With r2SCAN+rVV10//rev-vdW-DF2, we obtain for the reaction Ru(acac)2(CO)2* → Ru(acac)2(CO)* + CO* on Al-terminated RuAl(100) precovered with 1.9 CH3CH(CH2)CH3 per nm² (1.61 nm² cell, acac: acetylacetonate) (remark: the same calculation in rev-vdW-DF2 missed its lab check on clean surfaces' barriers; it binds differently on the clean surface) a ΔETS relative to the clean surface (gas-phase reference for both) of -1.57 eV. Calculations on an Al atom (in AlCl2; bonded to 2 Cl, and to 2 O of the surface) of reacted AlCl3 (split into AlCl2 (on Ga and O) and Cl (on Ga)) on bare β-Ga2O3(010) (coverage 0.73 per nm²) with PBEsol ΔSCF on r2SCAN+rVV10 geometries (remark: its lab check passed, but had no case like this; the surface is metastable, as it has a lower form; its calibration, in a metal, may not carry over; other products may be lower) yield an Al 2p3/2 binding energy (referenced to the vacuum level of the adsorbate-free surface, calibrated to one measured line) of 80.58 eV.